Computed values

| Crystal | Case | Theory | Remark | Result |
|---|---|---|---|---|
| the reaction WOCl4* + BH2* → WOCl3* + BH2Cl* on W(110) | - | optB88-vdW//rev-vdW-DF2 | this method puts whole depositions too far uphill | reaction energy at infinite separation of the adsorbed species -0.43 eV |
| methylated a-SiO2 representing SiOCH, with surface densities of 2.8 nm⁻² for Si-CH3 and 1.4 nm⁻² for OH | reaction OH* + FC6H4NH2 → C6H5FN* + H2O, 1.45 nm² surface unit cell | rev-vdW-DF2//r²SCAN+rVV10 | not checked against measurements; one patch of a glass that a learned potential made; the slab may have a lower form | energy of the adsorbed products relative to the separated reactants -0.17 eV; reaction energy to the fully separated products, referenced to the separated reactants 0.20 eV; by-product desorption energy 0.37 eV |
| SiIOC(CH3)(CHC(CH3)(O))(a) fragmentation to acac(a) + SiI(a) on (111)-oriented CoSi2 with a terminating layer of Si | acac: acetylacetonate | rev-vdW-DF2 | not checked against measurements | reaction energy at infinite separation of the adsorbed species 0.43 eV |
| a-Al2O3 (7.2 OH/nm²) | reaction O-H* + AlMe3 → O-AlMe2* + CH4 (AlMe3 = trimethylaluminium), 1.11 nm² surface unit cell | ωB97M-V//r²SCAN+rVV10 | not checked against measurements; one patch of a glass that a learned potential made; the slab has a lower form | energy of the adsorbed products relative to the separated reactants -3.57 eV; reaction energy to the fully separated products, referenced to the separated reactants -3.35 eV; by-product desorption energy 0.22 eV |
| Si27C18O45H54 supercell representing low-k OSG (SiCOH) with 2 terminal methyls per 3 Si | reaction Si-CH3 + H2 → Si-H + CH4 of one molecule with one Si-CH3 bond, 3 typical bonds, averaged | rev-vdW-DF2 on r²SCAN+rVV10 geometries | the same calculation in r2SCAN+rVV10 missed its lab check on reaction energies; the glass is a bond-switching model | energy change on reaction (starting from the free gas and the empty glass, by-product lost to the gas phase, negative if energetically favoured) -0.03 eV |
| adsorbed HI + adsorbed F → adsorbed HF + adsorbed I over Rh(111) | - | RPBE//rev-vdW-DF2 | not checked against measurements | reaction energy at infinite separation of the adsorbed species -1.96 eV |
| surface step CHC(O)CHC(C)O* + O* → CC(O)CHC(C)O* + OH* on the (111) face of molybdenum | - | RPBE//rev-vdW-DF2 | not checked against measurements | reaction energy at infinite separation of the adsorbed species 0.68 eV |
| clean (100) surface of TiN | reaction Ru(dmbd)(CO)3 → Ru(CO)3* + dmbd* (Ru(dmbd)(CO)3 = tricarbonyl(2,3-dimethylbutadiene)ruthenium) at a full inhibitor layer of ethanol (bound by EtOH → C2H5O* + ½ H2; 6.7 per nm²), less one molecule per cell,, 1.78 nm² surface unit cell | rev-vdW-DF2//r²SCAN+rVV10 | not checked against measurements | energy of the adsorbed products relative to the separated reactants 1.65 eV |
| surface step Ru(C2H5)* + O* → Ru(C2H4)* + OH* on the (10-15) face of ruthenium | - | optB88-vdW//rev-vdW-DF2 | this method puts whole depositions too far uphill | reaction energy at infinite separation of the adsorbed species -0.01 eV |
| β-Si3N4(0001) surface terminated with 6.0 OH nm⁻² and 6.0 NH nm⁻² | reaction O-H* + HfCl4 → O-HfCl3* + HCl at a full inhibitor layer of (dimethylamino)trimethylsilane (bound by SiMe3(NMe2) + H* → SiC3H9* + C2H7N; 2.0 per nm²), less one molecule per cell,, 1.50 nm² surface unit cell | optB88-vdW//r²SCAN+rVV10 | not checked against measurements; the slab has a lower form | reaction energy to the fully separated products, referenced to the separated reactants -0.41 eV |
| Si(111) with one F bonded to every outermost Si atom | etch step (*Si)2SiF2 + HF(g) → (*Si)SiF3 + *SiH (HF breaking the Si-Si back bond; once the site has reacted with 1 F2), surface unit cell of 1.15 nm² | RPBE//r²SCAN+rVV10 | not checked against measurements; an adsorbed atom starts beneath the surface; other bonds change too | energy of the product relative to the separated reactants -0.68 eV |
| Br atom transfer from adsorbed MoOBr4 to the Si-terminated Mo3Si(110) surface, leaving MoOBr3* | - | rev-vdW-DF2 | this method puts whole depositions too far uphill | reaction energy at infinite separation of the adsorbed species -0.71 eV |
| the reaction CH2CHC* → CH2* + CHC* on Si-terminated PtSi(011) (axes b < a < c) | - | optB88-vdW//rev-vdW-DF2 | not checked against measurements | reaction energy at infinite separation of the adsorbed species 0.65 eV |
| a-Ta2O5 (4.7 OH/nm²) | reaction O-H* + MoO2Br2 → O-MoOBr2(OH)*, 1.27 nm² surface unit cell | optB88-vdW//r²SCAN+rVV10 | not checked against measurements; one patch of a glass that a learned potential made; other bonds change too; the slab has a lower form | annealed-surface reaction energy, separated reactants to adsorbed products -1.50 eV |
| the reaction Mo(NH3)(PF3)* → Mo(NH2)(PF3)* + H* on Mo/N-terminated β-Mo2N(001) | - | rev-vdW-DF2 | this method puts whole depositions too far uphill | reaction energy at infinite separation of the adsorbed species -1.04 eV |
| hydroxylated monoclinic ZrO2(-111), with 4.5 bridging OH per nm² | reaction O-H* + Zr(NMe2)4 → O-Zr(NMe2)3* + HNMe2 (Zr(NMe2)4 = tetrakis(dimethylamido)zirconium) at a full inhibitor layer of acetic acid (bound by AcOH + OH* → C2H3O2* + H2O; 4.5 per nm²), less one molecule per cell,, 1.33 nm² cell | ωB97M-V//r²SCAN+rVV10 | not checked against measurements | energy of the adsorbed products relative to the separated reactants -2.02 eV; reaction energy to the fully separated products, referenced to the separated reactants -2.18 eV |